r²SCAN predicts that Ta2HfSi2C5 (space group P3m1) (remark: without LO-TO splitting) has a highest phonon wavenumber at q = 0 (without LO–TO splitting) of 770 1/cm.